Within DFT (PBE), NaGaSi2O6 clinopyroxene ([100] axis strained by +2.25%, remaining dimensions unchanged) is found to have an energy difference ΔE with respect to the unstrained lattice of 2.674 meV per atom and an axial stress under uniaxial loading (tensile positive) of 3.789 GPa.

Within hybrid DFT (HSE06), Pb4S3Se [Cmmm] (-3% biaxial strain in the (001) plane) (remark: doubtful: it includes the strain energy of another functional's geometry) is found to have an energy difference ΔE with respect to the unstrained lattice of 9.459 meV per atom.

Ge5Si [P-3m1, #164] (under biaxial strain of -2% in the (0001) plane) was studied in DFT (PBEsol), where its energy difference ΔE with respect to the unstrained lattice equals 10.13 meV per atom and its mean in-plane normal stress in the tension-positive convention equals -3.625 GPa.

Within DFT (LDA), HfSSe [P3m1] (+2% uniaxial strain along [11-20]) is found to have an energy difference ΔE with respect to the unstrained lattice of 3.542 meV per atom and an axial stress under uniaxial loading (tensile positive) of 2.542 GPa.